Computed values

| Compound | Space group | Method | Result |
|---|---|---|---|
| tetragonal CuNi5Ti4 | P4/mmm | r²SCAN | average Bader charge of Ti 1.36 e; average Bader charge of Ni -1.06 e; average Bader charge of Cu -0.15 e |
| triclinic C22H32N12O10Zn | P-1 | r2SCAN+rVV10 | average Bader charge of Zn 1.47 e; average Bader charge of C 0.59 e; average Bader charge of O -1.26 e; average Bader charge of N -0.92 e; average Bader charge of H 0.29 e |
| rhombohedral Ni5O8 | R-3m | r2SCAN+U | average Bader charge of Ni 1.46 e; average Bader charge of O -0.91 e |
| rhombohedral Ga3Y8Te4S | R-3m | r2SCAN+rVV10 | average Bader charge of Y 1.67 e; average Bader charge of Ga -2.01 e; average Bader charge of Te -1.43 e; average Bader charge of S -1.60 e |
| rhombohedral MgI2 | R-3m | r2SCAN+rVV10 | average Bader charge of Mg 1.68 e; average Bader charge of I -0.84 e |
| TaVSn | I4mm | r²SCAN | average Bader charge of Ta 0.14 e; average Bader charge of V 0.44 e; average Bader charge of Sn -0.58 e |
| tetragonal Sn2Pt2Ca | P4/nmm | r²SCAN | average Bader charge of Ca 1.48 e; average Bader charge of Pt -1.30 e; average Bader charge of Sn 0.56 e |
| hexagonal CoSc6Sb2 | P-62m | r²SCAN | average Bader charge of Sc 1.29 e; average Bader charge of Co -3.35 e; average Bader charge of Sb -2.19 e |
| Ca4RhPt | C2/c | r²SCAN | average Bader charge of Ca 1.21 e; average Bader charge of Rh -2.19 e; average Bader charge of Pt -2.63 e |
| K2CaMgSb2 | P-4m2 | r2SCAN+rVV10 | average Bader charge of K 0.76 e; average Bader charge of Ca 1.34 e; average Bader charge of Mg 1.46 e; average Bader charge of Sb -2.16 e |
| monoclinic In3IrSr | P21/m | r²SCAN | average Bader charge of Sr 1.34 e; average Bader charge of Ir -1.48 e; average Bader charge of In 0.05 e |
| monoclinic Cs6H5F | C2/m | r2SCAN+rVV10 | average Bader charge of Cs 0.78 e; average Bader charge of H -0.76 e; average Bader charge of F -0.89 e |